Calculated properties

PBEsol on HSE06 geometries gives W_Hf in m-hafnium dioxide (charge -2, spin 1, about C1 symmetry, nucleus: O with 3 Hf at 2.06 to 2.13 Å, 2.8 Å from the atom with the most spin) (remark: this charge is never the stable one) an isotropic hyperfine parameter a for ¹⁷O of -12.4 MHz, a ¹⁷O dipolar hyperfine coupling T (A∥ = a_iso + 2T) of -1.33 MHz, an e²qQ/h for ¹⁷O of 0.68 MHz and a net spin within the atom's Voronoi cell of 0.037 electrons.
r2SCAN on HSE06 geometries predicts that C_O-Cu_i in alpha-quartz silicon dioxide (P3_221) (charge +1, spin 1, about C1 symmetry, nucleus: O with 2 Si at 1.60 to 1.62 Å, 2.84 Å from the atom with the most spin) (remark: the ground state is unsure; in a test radical the isotropic part was over 25% off the all-electron value) has an isotropic hyperfine parameter a for ¹⁷O of -3.90 MHz and a ¹⁷O dipolar hyperfine coupling T (A∥ = a_iso + 2T) of -2.58 MHz.
HSE06 hybrid DFT gives interstitial N in alpha-Al2O3 (R-3c) (charge +2, spin 1/2, about C1 symmetry, nucleus: O with 1 N at 1.33 Å and 3 Al at 1.90 to 2.13 Å, 1.33 Å from the atom with the most spin) (remark: a lower, rearranged state exists) an isotropic hyperfine parameter a for ¹⁷O of -9.79 MHz, a ¹⁷O dipolar hyperfine coupling T (A∥ = a_iso + 2T) of -20.8 MHz, an e²qQ/h for ¹⁷O of -11.3 MHz, an EFG asymmetry parameter η of 0.45, a net spin within the atom's Voronoi cell of 0.100 electrons and a s-projected spin magnetization within the atom's PAW sphere of 0.001 electrons.